Calculated properties

| Formula | Space group | Case | measured | Method | CBM depth below vacuum [eV] |
|---|---|---|---|---|---|
| LiSi2N3 | Cmc21 | (110) surface, 9.1 Å film | - | PBE+D3(BJ) | 1.9 |
| CaMgF4 | Cmmm | (010) surface, 7.1 Å film | - | DFT-PBE | 2.5 |
| beta-Ga2O3 | C2/m | (001) surface, 11.4 Å film | Ga2O3 (C2/m): electron affinity = 4 eV | HSE06@PBE | 5.6 |
| B4 magnesium oxide(10-10) surface | - | 5.7 Å thick layer | MgO (Fm-3m): electron affinity = 1 eV | DFT-PBE | 2.7 |
| Bi₄Se₅Te | No. 12 | ultrathin sheet, 2L | - | PBE+D3(BJ) | 5.0 |
| AlBN₂(010) surface | No. 26 | 5.0 Å thick layer | - | DFT-PBEsol | 4.1 |
| zirconia | - | film, in (010) orientation,, film thickness ~10 Å | - | DFT-PBE | 3.8 |
| PbCl2-type calcium fluoride(001) surface | - | 13.9 Å thick layer | - | revTPSS | 0.9 |